Computed values

- dissociation of adsorbed NH$_{2}$N into adsorbed NH$_{2}$ and N on Ir(111): rev-vdW-DF2 (remark: this method missed its lab check) E$_{TS}$ − E$_{IS}$, with the adsorbed reactant as initial state 0.60 eV
- gas-phase reaction Te(NEtMe)2 + NH3 → Te(NH2)(NEtMe) + HNEtMe: transition-state theory on ωB97M-V//PBE0-D3(BJ) (remark: not checked against measurements; the barrier from the reactants' complex may be much higher) log10(k′/s⁻¹), with k′ the pseudo-first-order rate constant at 100 Pa co-reactant and 200 °C -6.6, log10(k′/s⁻¹), with k′ the pseudo-first-order rate constant at 100 Pa co-reactant and 300 °C -5.0, log10(k′/s⁻¹), with k′ the pseudo-first-order rate constant at 100 Pa co-reactant and 400 °C -3.9
- indium zinc oxide (amorphous, 1 In per 5 Zn), O atom (bonded to 1 In and 3 Zn; 3.35 Å from the defect) at interstitial H (charge -1; as a hydroxyl; nearest metals In at 2.3 Å, Zn at 2.4 Å, Zn at 2.5 Å, Zn at 2.5 Å and Zn at 2.6 Å): r²SCAN (remark: not checked against measurements; a learned potential made the glass; metals trap two of the electrons, and in HSE06 such forms are almost never as stable as charge +1; without the cell's charged background, about 0.2 eV higher per unit of positive charge; with the core hole its sign may differ) O 1s binding energy shift in the initial-state approximation, relative to the O mean in the pristine film -0.50 eV, initial-state O 1s core-level shift (CLS) from the same atom's binding energy in the pristine structure 0.06 eV
- one Au atom on free-standing pristine monolayer 1H-WSe2, at 6% biaxial tension, at the transition state for passing through: r²SCAN+rVV10 distortion energy of the sheet 4.40 eV
- oxidative attack of H$_{2}$O$_{2}$ on the In–N bond of the In(OH)$_{2}$(H$_{2}$O)–NH$_{2}$ cluster model of InN in water, 3 further explicit waters, etchant at 1 mol/L, multistep oxidation: r²SCAN-D4/SMD//B3LYP-D4 (remark: this method missed its lab check; the change with temperature is unreliable; the metal has fewer neighbors than in many solids, so may react far more easily than its film; the metal may hold too few waters; ωB97M-V's barriers on metals are below measured ones) lg(k/s⁻¹) per bond from Eyring theory at 80 °C and c(etchant) = 1 mol/L -2.3
- NO-covered Ru(10$\bar{1}$1), 0.93 nm² cell: rev-vdW-DF2 work function at an adsorbate density of 7.6 nm⁻² 6.38 eV, average net Bader charge on each adsorbate at 7.6 nm^-2 -0.46 e, work function at an adsorbate density of 8.6 nm⁻² 6.45 eV, average net Bader charge on each adsorbate at 8.6 nm^-2 -0.49 e, work function at an adsorbate density of 9.7 nm⁻² 6.35 eV, average net Bader charge on each adsorbate at 9.7 nm^-2 -0.41 e
- a-Si$_{3}$N$_{4}$ with 4.3 NH$_{2}$/nm² and 4.3 NH/nm², reaction N-H* + MoOF4 → N-MoF4(OH)*, 1.16 nm² cell, gas at 10 Pa: transition-state theory on r²SCAN+rVV10 (remark: this method missed its lab check on sticking probabilities; a higher saddle may lie on the way; an electron probably moves on adsorption; its edge-sharing tetrahedra may be unusually reactive; one patch of a glass that a learned potential made; the product can fall back, so it assumes a further step that takes 1 s; the saddle may be that of another motion; the slab has a lower form; with estimated vibrations) base-10 logarithm of the per-site net rate in s⁻¹ at 150 °C, assuming no competing reactions -14.0, base-10 logarithm of the per-site net rate in s⁻¹ at 250 °C, assuming no competing reactions -11.4, base-10 logarithm of the per-site net rate in s⁻¹ at 350 °C, assuming no competing reactions -10.9, base-10 logarithm of the per-site net rate in s⁻¹ at 450 °C, assuming no competing reactions -11.1
- amorphous InGaZnO4 (cooled at 3 K/ps), O atom (bonded to 1 In, 1 Ga and 2 Zn; 4.00 Å from the defect) at interstitial H (charge +1; as a hydroxyl; nearest metals Zn at 2.4 Å, In at 2.6 Å, In at 2.7 Å, Zn at 2.9 Å and Zn at 3.0 Å): HSE06 on r²SCAN geometries (remark: such values missed their lab check; a learned potential made the glass) oxygen-17 quadrupolar coupling C_Q -2.99 MHz